Computed values

Cu$_{3}$S$_{2}$Se (space group P$\bar{6}$m2) (uniaxial strain ∥ [0001]: -2.4%) was studied in rev-vdW-DF2, where its density of states within about 0.4 eV of the Fermi energy equals 0.321 states/eV per atom. C$_{3}$NbTaTi (space group P3m1) was studied in DFT-PBE, where its density of states within about 0.4 eV of the Fermi energy equals 0.326 states/eV per atom and its energy difference ΔE with respect to the P$\bar{3}$m1 arrangement having 33% dissimilar-atom pairs equals -0.644 meV/atom. Within LAK, HfSi$_{8}$TiV$_{2}$ (space group Cm) ((001) plane strained biaxially by +1%) is found to have a density of states within about 0.4 eV of the Fermi energy of 0.413 states/eV per atom. Within DFT-PBEsol, B$_{2}$FeIr$_{2}$Mo (space group Pmn2$_{1}$) (biaxially strained by +2% in the (010) plane, cell otherwise fixed) is found to have a density of states within about 0.4 eV of the Fermi energy of 0.620 states/eV per atom, a spin polarization near E$_{F}$ of -8.91 %, a maximum atom-resolved spin moment of 2.317 μ_B, a ΔE vs. the undeformed cell of 17.57 meV/atom and a direction-averaged in-plane stress σ$_{ip}$ (positive for tension) of 12.26 GPa. Ge$_{7}$Ir$_{3}$ (space group Im$\bar{3}$m) was studied in DFT-PBEsol, where its density of states within about 0.4 eV of the Fermi energy equals 0.200 states/eV per atom. Ag5CuSn2 (space group P21/m) (+2.4% uniaxial strain along [001], other dimensions held) was studied in DFT (r2SCAN), where its density of states within about 0.4 eV of the Fermi energy equals 0.248 states/eV per atom. Within DFT-PBEsol, LaRu$_{6}$Si$_{4}$Y (space group Pmmm) (biaxially strained by -3% in the (010) plane, cell otherwise fixed) is found to have a density of states within about 0.4 eV of the Fermi energy of 0.682 states/eV per atom, a ΔE vs. the undeformed cell of 44.72 meV/atom and a direction-averaged in-plane stress σ$_{ip}$ (positive for tension) of -15.97 GPa. Within DFT-PBEsol, Fe$_{2}$GeS$_{4}$ (iron germanium sulfide) (space group Fd$\bar{3}$m) (biaxially strained by +1.6% in the (001) plane, cell otherwise fixed) is found to have a density of states within about 0.4 eV of the Fermi energy of 0.602 states/eV per atom and a direction-averaged in-plane stress σ$_{ip}$ (positive for tension) of 3.580 GPa. CrMo$_{7}$N$_{8}$ (space group Pmm2) ((001) plane strained biaxially by +2.4%) was studied in DFT-PBEsol, where its density of states within about 0.4 eV of the Fermi energy equals 0.498 states/eV per atom and its direction-averaged in-plane stress σ$_{ip}$ (positive for tension) equals 17.39 GPa. CoPtSi4 (space group I41/amd) was studied in DFT-PBEsol, where its density of states within about 0.4 eV of the Fermi energy equals 0.207 states/eV per atom. MoReS$_{8}$W$_{2}$ (space group P$\bar{6}$m2) (2 GPa) was studied in GFN1-xTB (tight binding) (remark: doubtful: it relaxed to a cell whose proportions differ from the given one's by over 8%), where its density of states within about 0.4 eV of the Fermi energy equals 0.247 states/eV per atom. K$_{3}$O$_{12}$W$_{4}$ (space group Im$\bar{3}$m) (4 GPa) was studied in DFT (r2SCAN), where its density of states within about 0.4 eV of the Fermi energy equals 0.172 states/eV per atom. Within DFT-PBEsol, AlN$_{3}$Zr$_{4}$ (space group P6$_{3}$/mmc) (2.5 GPa) is found to have a density of states within about 0.4 eV of the Fermi energy of 0.251 states/eV per atom. C$_{5}$Si$_{4}$Ta$_{2}$ (space group R$\bar{3}$m) (4.5 GPa) was studied in DFT (r2SCAN), where its density of states within about 0.4 eV of the Fermi energy equals 0.164 states/eV per atom. When CoPt (CuAuI type, P4/mmm) is measured, the ordered moment is 1.6 μB (for Co, ordered). CoPt (space group P6$_{3}$/mmc) (AFM, alternating (0001) planes) was studied in DFT-PBEsol, where its density of states within about 0.4 eV of the Fermi energy equals 1.474 states/eV per atom, its maximum atom-resolved spin moment equals 1.859 μ_B and its relative energy (reference: run with ferromagnetic initial moments) equals 125.9 meV per Co atom. As measured, CrVO4 (CrVO4 type, Cmcm) has an ordered moment of 2.1 μB (for Cr, neutron diffraction). CrVO$_{4}$ (chromium vanadate) (space group Pmn2$_{1}$) was studied in DFT-PBEsol, where its density of states within about 0.4 eV of the Fermi energy equals 0.475 states/eV per atom and its maximum atom-resolved spin moment equals 1.766 μ_B.